Calculated properties

Compound	Symmetry	System	Functional	Result
CO2	P42/mnm	at 2 GPa	PBEsol+D3	frequency of the lowest Γ-point optical mode (negative values denote imaginary frequencies) 139.0 1/cm
C8H6Br2N2	Pca21, orthorhombic	-	rVV10	frequency of the lowest Γ-point optical mode (negative values denote imaginary frequencies) 22.24 1/cm
Zr2Nb5	I4/mmm	-	SevenNet-0 (machine-learned potential)	frequency of the lowest Γ-point optical mode (negative values denote imaginary frequencies) 36.83 1/cm
TiTa3Be8	Fmmm, orthorhombic	-	PBEsol	frequency of the lowest Γ-point optical mode (negative values denote imaginary frequencies) -57.22 1/cm
BaTiSe3	P3m1	+3% shear strain between [0001] and [11-20]	PBEsol	frequency of the lowest Γ-point optical mode (negative values denote imaginary frequencies) 77.12 1/cm
V5Hf4	I4/mmm, tetragonal	-	PET-OMat-S (machine-learned potential)	frequency of the lowest Γ-point optical mode (negative values denote imaginary frequencies) -30.84 1/cm
ordered Cs2RbSb0.5P0.5	P-6m2, hexagonal	-	PET-MAD-S 1.6 (machine-learned potential)	frequency of the lowest Γ-point optical mode (negative values denote imaginary frequencies) 31.68 1/cm
Cs2LiRhF6	Fm-3m	-	PBEsol	frequency of the lowest Γ-point optical mode (negative values denote imaginary frequencies) -72.19 1/cm; mean clamped-ion dielectric constant 2.768; directionally averaged long-wavelength refractive index 1.664; birefringence Δn (ne − no) 0.000